{"formula": "transition state of the gas-phase oxidative addition Ru(tmm)(CO)2 + NH3 → RuH(NH2)(tmm)(CO)2", "case": "singlet path; tmm: trimethylenemethane", "xc": "ωB97X-D3(BJ)", "N-H distance (breaking bond) [Å]": 1.84, "N-H Mayer bond order (breaking bond)": 0.22, "Ru-N distance (forming bond) [Å]": 2.15, "Ru-N Mayer bond order (forming bond)": 0.71, "Ru-H distance (forming bond) [Å]": 1.59, "Ru-H Mayer bond order (forming bond)": 0.62}